Computed values

W 4-atom cluster supported on TiN(111) with a complete O layer occupying the next layer of N sites, most stable 3D or vertical isomer / r2SCAN+rVV10 (remark: an idealized termination) / shortest W-W distance within the cluster 2.33 Å / shortest distance to a surface O atom 2.00 Å / net Bader charge on the cluster 2.17 e / net Hirshfeld spin moment on the cluster 0.0 μB / adhesion energy against the free cluster frozen in this shape (positive if bound) 6.21 eV
W_4 cluster on 1L-WSe2, most stable horizontal arrangement / r2SCAN+rVV10 / shortest W-W distance within the cluster 2.32 Å / shortest distance to a surface Se atom 2.53 Å / net Bader charge on the cluster 0.76 e / net Hirshfeld spin moment on the cluster 1.2 μB / adhesion energy against the free cluster frozen in this shape (positive if bound) 2.87 eV
W_5 cluster adsorbed on the α-cristobalite SiO2(101) surface at a coverage of 4.9 single silanols/nm², most stable 3D or vertical isomer / r2SCAN+rVV10 (remark: may include a change of the surface itself) / shortest W-W distance within the cluster 2.29 Å / shortest distance to a surface O atom 2.13 Å / net Bader charge on the cluster 0.88 e / net Hirshfeld spin moment on the cluster 0.1 μB / adhesion energy against the free cluster frozen in this shape (positive if bound) 3.33 eV
W_6 cluster on 1L-MoS2, most stable horizontal arrangement / r2SCAN+rVV10 / shortest W-W distance within the cluster 2.26 Å / shortest distance to a surface S atom 2.37 Å / net Bader charge on the cluster 1.67 e / net Hirshfeld spin moment on the cluster 0.5 μB / adhesion energy against the free cluster frozen in this shape (positive if bound) 6.36 eV